PET-MAD-S 1.6 (machine-learned potential) predicts that V4WRu (Cmmm) has a shear modulus (Hill average) of 69.77 GPa, a Young's modulus (Hill average) of 185.3 GPa, a Poisson's ratio (Hill average) of 0.328, a longitudinal speed of sound in a polycrystal of 5.267 km/s, a transverse speed of sound in a polycrystal of 2.664 km/s and an elastic Debye temperature of 371.1 K.